Simulation summary

The reaction ZrCl4 → ZrCl3* + Cl* on a-Si3N4 slab terminated by NH2 (4.3 nm⁻²) and NH (4.3 nm⁻²) (surface cell area 1.16 nm²) was studied in ωB97M-V//r2SCAN+rVV10 (remark: not checked against measurements; its edge-sharing tetrahedra may be unusually reactive; one patch of a glass that a learned potential made; other bonds change too; the slab has a lower form), where its reaction energy with the products still adsorbed, referenced to the separated reactants equals -2.09 eV.

The reaction [C6H4N3]* + Mo(CO)6 → [C6H4N3]Mo(CO)5* + CO at a full inhibitor layer of benzotriazole (bound by benzotriazole + OH* → C6H4N3* + H2O; 3.6 per nm²), less one molecule per cell, on a-Al2O3 with a surface OH coverage of 7.2 per nm² (surface cell area 1.11 nm²) was studied in HSE06-D3(BJ)//r2SCAN+rVV10 (remark: not checked against measurements; one patch of a glass that a learned potential made; the slab has a lower form), where its reaction energy with the products still adsorbed, referenced to the separated reactants equals -0.20 eV and its reaction energy to the fully separated products, referenced to the separated reactants equals 0.00 eV.

The reaction MoCl5 → MoCl4* + Cl* (opening one of the surface's Si-O bonds) on dehydrated a-SiO2 (1.4 free OH nm⁻², strained and exposed Si) (surface cell area 1.45 nm²) was studied in r2SCAN+rVV10 (remark: not checked against measurements; one patch of a glass that a learned potential made; the slab has a lower form), where its reaction energy with the products still adsorbed, referenced to the separated reactants equals -3.15 eV.

Within rev-vdW-DF2, the reaction star-C4* → CCC* + C* on Si-terminated PtSi(011) (axes b < a < c) (star-C4: three bare carbon atoms around a fourth) (remark: not checked against measurements; the surface itself rearranges) is found to have a reaction energy at infinite separation of the adsorbed species of -0.64 eV.

the reaction MoOBr3* → MoOBr2* + Br* on Si-terminated Mo3Si(110) was studied in r2SCAN+rVV10//rev-vdW-DF2 (remark: this method puts whole depositions too far uphill), where its reaction energy at infinite separation of the adsorbed species equals -0.21 eV.

Within optB88-vdW//rev-vdW-DF2, the reaction step from WOCl4* and Si(CH3)3* to WOCl3* and SiCl(CH3)3* on the W(110) facet (remark: this method puts whole depositions too far uphill) is found to have a reaction energy at infinite separation of the adsorbed species of 0.07 eV.

Within optB88-vdW//rev-vdW-DF2, the elementary step cyclo[C(C(C)(CH3))CHCC(CH2)CHCH]* -> cyclo[C(C(C)(CH3))CCC(CH2)CHCH]* + H* on the Ru(0001) surface (remark: not checked against measurements) is found to have a reaction energy at infinite separation of the adsorbed species of 0.18 eV.

the reaction CH3CH(CH3)N* + O* → CH3C(CH3)N* + OH* on Ni(111) was studied in r2SCAN+rVV10//rev-vdW-DF2 (remark: not checked against measurements), where its reaction energy at infinite separation of the adsorbed species equals -0.15 eV.

Within r2SCAN+rVV10//rev-vdW-DF2, CH2NHC_ad → CH2NC_ad + H_ad on δ-Ni2Si (100) (Ni-terminated, axes b < a < c) (remark: not checked against measurements) is found to have a reaction energy at infinite separation of the adsorbed species of -0.19 eV.

Within RPBE//rev-vdW-DF2, SiBrCl* → SiBr* + Cl* on the Si-terminated tetragonal WSi2(112) surface (remark: not checked against measurements) is found to have a reaction energy at infinite separation of the adsorbed species of -0.41 eV.

Within RPBE//rev-vdW-DF2, the reaction Mo((CH3)3CN)2(N(CH3)2)2* → Mo((CH3)3CN)2(N(CH3)2)* + N(CH3)2* on Mo(321) (remark: this method puts whole depositions too far uphill) is found to have a reaction energy at infinite separation of the adsorbed species of -2.69 eV.

Within optB88-vdW//rev-vdW-DF2, the reaction CNH2* → NH2* + C* on Si-terminated hexagonal MoSi2(10-11) (remark: not checked against measurements) is found to have a reaction energy at infinite separation of the adsorbed species of -1.00 eV.

the decomposition of chemisorbed or physisorbed CoHCl to surface-bound CoCl and H on Al/Co-terminated CoAl(110) was studied in rev-vdW-DF2 (remark: this method puts whole depositions too far uphill; the program warned about an electronic state), where its reaction energy at infinite separation of the adsorbed species equals -0.32 eV.

The reaction O-[C3H9Si]* + MoO2Cl2 → O-MoOCl2(O[C3H9Si])* at a full inhibitor layer of (dimethylamino)trimethylsilane (bound by SiMe3(NMe2) + H* → SiC3H9* + C2H7N; 2.5 per nm²), less one molecule per cell, on amorphous Si2N2O with 1.7 NH2, 3.4 OH and 3.4 NH per nm² (1.18 nm² cell) was studied in optB88-vdW//r2SCAN+rVV10 (remark: not checked against measurements; its edge-sharing tetrahedra may be unusually reactive; one patch of a glass that a learned potential made; the slab has a lower form), where its reaction energy with the products still adsorbed, referenced to the separated reactants equals -0.36 eV.

The reaction [C4H9S]* + MoO2Cl2 → Cl* + [C4H9S]MoO2Cl at a full inhibitor layer of butanethiol (bound by BuSH → C4H9S* + H*; 5.1 per nm²) on clean (001) surface of C54-type TiSi2 (surface cell area 1.57 nm²) was studied in r2SCAN+rVV10 (remark: not checked against measurements; the slab has a lower form), where its reaction energy to the fully separated products, referenced to the separated reactants equals 0.35 eV.

the reaction Ti(NH2)(Cp)* → Ti(NH2)* + (Cp)* on N/Ti-terminated TiN(100) was studied in RPBE//rev-vdW-DF2 (remark: this method puts whole depositions too far uphill), where its reaction energy at infinite separation of the adsorbed species equals 2.22 eV.

The reaction O-H* + MoO2Br2 → O-MoO2Br* + HBr on amorphous MoO3 with 4.1 OH/nm² (model of the native oxide on Mo) (surface cell area 1.46 nm²) was studied in ωB97M-V//r2SCAN+rVV10 (remark: not checked against measurements; one patch of a glass that a learned potential made), where its reaction energy to the fully separated products, referenced to the separated reactants equals 0.00 eV.

Within optB88-vdW//rev-vdW-DF2, ligand loss from adsorbed Ir(cyclo[C(CH2)CHCHCHCH])(chd) to give Ir(chd)* and cyclo[C(CH2)CHCHCHCH]* on Ir(211) (chd: 1,3-cyclohexadiene) (remark: this method puts whole depositions too far uphill; a pose with a barely broken bond is lower) is found to have a reaction energy at infinite separation of the adsorbed species of -0.82 eV.

Within rev-vdW-DF2, the surface reaction SiF4* → SiF3* + F* on the Si-terminated MnP-type RhSi(011) surface (axes b < a < c) (remark: not checked against measurements) is found to have a reaction energy at infinite separation of the adsorbed species of -1.02 eV.

The reaction 2 Sb (top layer) → Sb2(g) + a dimer vacancy (desorption of a group V dimer) at the two atoms of one dimer (bare Sb and bare Sb) on clean Si(001)-(2×1) under −3.0% biaxial strain (2.22 nm² supercell) was studied in RPBE//r2SCAN+rVV10 (remark: not checked against measurements; a structure isn't fully relaxed; its electronic state is in doubt), where its reaction energy with products at infinite separation equals 3.65 eV.

the reaction Al(N(CH3)2)(EtCp)* → Al(EtCp)* + N(CH3)2* on Al-terminated RuAl(100) was studied in r2SCAN+rVV10//rev-vdW-DF2 (remark: this method puts whole depositions too far uphill), where its reaction energy at infinite separation of the adsorbed species equals 0.99 eV.

the surface reaction CH3NCH(O)O_ads → CH3N_ads + HCOO_ads over Cu(111) was studied in RPBE//rev-vdW-DF2 (remark: not checked against measurements), where its reaction energy at infinite separation of the adsorbed species equals -1.49 eV.

The reaction Ti-O + HF → Ti-F + H-O of one molecule with one Ti-O bond in amorphous TiO2 (at one 1.78 Å bond picked for a low transition state, with the attacked Ti bonded to 5 O, and the leaving O to 2 Ti at an angle of 131° to the bond) was studied in r2SCAN on r2SCAN+rVV10 geometries (remark: the same calculation in r2SCAN+rVV10 missed its lab check on reaction energies; a learned potential made the glass; other bonds change too; the search is unsure in glasses with a metal; the attacked bond doesn't fully break; the energy may include a settling of the glass), where its reaction energy relative to the gas-phase molecule and the pristine glass (negative = exothermic) equals -0.63 eV.

Within RPBE//rev-vdW-DF2, the reaction Ru(Me-amd)(CO)2* → Ru(Me-amd)(CO)* + CO* on Ru/Si-terminated CsCl-type RuSi(110) (Me-amd: N,N'-dimethylacetamidinate) (remark: this method puts whole depositions too far uphill) is found to have a reaction energy at infinite separation of the adsorbed species of -0.18 eV.

the reaction Al(N(CH3)2)(CH3)2* → Al(CH3)2* + N(CH3)2* on Al-terminated Al3Ta(110) was studied in RPBE//rev-vdW-DF2 (remark: this method puts whole depositions too far uphill), where its reaction energy at infinite separation of the adsorbed species equals 0.19 eV.

Within HSE06-D3(BJ)//r2SCAN+rVV10, the reaction O-H* + HfCp(NMe2)3 → O-Hf(C5H5)(NMe2)2* + HNMe2 (HfCp(NMe2)3 = (cyclopentadienyl)tris(dimethylamido)hafnium) at a full inhibitor layer of butanethiol (bound by BuSH + OH* → C4H9S* + H2O; 3.3 per nm²), less one molecule per cell, on a-HfO2 with a surface OH coverage of 6.7 per nm² (surface cell area 1.19 nm²) (remark: not checked against measurements; one patch of a glass that a learned potential made; the separated products may be too high) is found to have a reaction energy to the fully separated products, referenced to the separated reactants of -1.53 eV.

MoO(OH)Cl(ad) → Mo(OH)Cl(ad) + O(ad) on β-Mo2N(001) (Mo/N-terminated) was studied in rev-vdW-DF2 (remark: this method puts whole depositions too far uphill), where its reaction energy at infinite separation of the adsorbed species equals 0.67 eV.

the surface reaction Rh(CO)2_ads → Rh(CO)_ads + CO_ads over Rh(211) was studied in rev-vdW-DF2 (remark: this method puts whole depositions too far uphill), where its reaction energy at infinite separation of the adsorbed species equals -0.12 eV.

Within HSE06-D3(BJ)//r2SCAN+rVV10, the reaction [C2H3O2]* + MoO2Cl2 → Cl* + [C2H3O2]MoO2Cl* at a full inhibitor layer of acetic acid (bound by AcOH + OH* → C2H3O2* + H2O; 5.7 per nm²), less one molecule per cell, on native cobalt oxide, modelled as wurtzite CoO(0001) with 5.7 bridging OH/nm² (surface cell area 1.40 nm²) (remark: not checked against measurements) is found to have a reaction energy with the products still adsorbed, referenced to the separated reactants of -0.91 eV.

Within RPBE//rev-vdW-DF2, the reaction HCN* → CH* + N* on Al/Ir-terminated IrAl(110) (remark: not checked against measurements) is found to have a reaction energy at infinite separation of the adsorbed species of 0.47 eV.

Within r2SCAN+rVV10//rev-vdW-DF2, splitting of AlH2(N(CH3)2)* into AlH2* and N(CH3)2* on the Al/Rh termination of RhAl(110) (remark: this method puts whole depositions too far uphill) is found to have a reaction energy at infinite separation of the adsorbed species of 0.76 eV.

The reaction P (adatom) + Ge (top layer) → P (top layer) + Ge (adatom) (an adatom's exchange into the top layer) on otherwise bare Si(001)-2×1 surface with a full top layer of Ge atoms (2.36 nm² supercell) was studied in HSE06-D3(BJ)//r2SCAN+rVV10 (remark: not checked against measurements), where its reaction energy (negative = exothermic) equals -0.20 eV.